Calculated properties

Task: estimate the mBEEF result for RbScGaF7 [Imma] (remark: doubtful).
Answer: electron band mass 0.82 m0

Q: What does r2SCAN give for C28H14O6 [P21/c] (under 4 GPa pressure)?
A: The electron band mass is 1.81 m0.

Q: What does TASK give for Kr [Im-3m] (under 2 GPa pressure)?
A: The electron band mass is 0.44 m0.
In experiments on Kr (solid, Fm-3m) at ambient pressure, the electron mass is 0.5 m_e (from Wannier series of methyl iodide impurity, impurity absorption spectra).

Q: What does vdW-DF-cx give for SbCl5 [P21/c] (under 4 GPa pressure)?
A: The electron band mass is 2.06 m0.

Q: What does r2SCAN give for MgHg4Zn3S8 [P3m1]?
A: The electron band mass is 0.12 m0.

Q: What does r2SCAN give for Mg3S2Se [R3m]?
A: The electron band mass is 0.26 m0.

Task: estimate the rVV10 result for C4H10 [P21/c] (remark: doubtful).
Answer: electron band mass 1.93 m0

Task: estimate the r2SCAN result for RaCaScSbO6 [F-43m].
Answer: electron band mass 0.57 m0

Q: What does GLLB-SC give for ordered Mg0.5Cd0.5S [P3m1] (under biaxial strain of +1% in the (10-10) plane)?
A: The electron band mass is 0.24 m0.

Task: estimate the r²SCAN+D3(BJ) result for CSe2 [P42/mnm] (under 3 GPa pressure).
Answer: electron band mass 0.65 m0

Q: What does PBEsol give for Ba3P2O8 [R-3m]?
A: The electron band mass is 0.92 m0.

Q: What does LDA give for RuFeP4 [P2/m] (-1% biaxial strain in the (001) plane) (remark: doubtful: the gap is so narrow that the bands may be inverted)?
A: The electron band mass is 1.16 m0.